Simulation summary

- ZrCrScO$_5$ in Cmc2$_1$, no. 36: DFT-PBE largest atom-resolved magnetic moment 2.36 Bohr magnetons, net magnetization 0.34 T, FM stabilisation energy against the most favourable competing order 0.0 meV per magnetic atom
- AlCsSiS$_4$ in I$\bar{4}$, no. 82: G0W0@r²SCAN minimum direct G0W0 band gap (r2SCAN starting point) 5.78 eV, smallest vertical gap minus band gap by single-shot GW on r2SCAN orbitals 0.00 eV